Q: What does r2SCAN+rVV10 with HSE06 band edges give for antisite tellurium on the selenium sublattice in ordered Mg<sub>0.5</sub>Cd<sub>0.5</sub>Te<sub>0.5</sub>Se<sub>0.5</sub> [No. 160] (in the growth regime where the defect forms most readily) (remark: Its formation energy is below zero at every Fermi level, so either the crystal takes up this defect in bulk, or a competing phase that would limit it isn't listed)?
A: The defect formation energy at mid-gap is -0.35 eV.

Task: estimate the DFT-r2SCAN result for a neutral oxygen vacancy in LiZn(CO<sub>3</sub>)(OH) [No. 31] (Wyckoff position 2a at (0, 0.53, 0.94), O-rich limit).
Answer: unrelaxed formation energy E<sub>f</sub> 5.97 eV and change in net magnetic moment 0.0 Bohr magnetons